formula, space group, functional, remark, dissociative adsorption barrier of gas-phase H2 (r2SCAN) [eV], transition-state energy ETS for dissociative adsorption of H2 (r²SCAN) [eV]
AgNaGe(010) slab, "Pnma, orthorhombic", r²SCAN, "on (010), next to Ag and Ge", 0.74, 0.74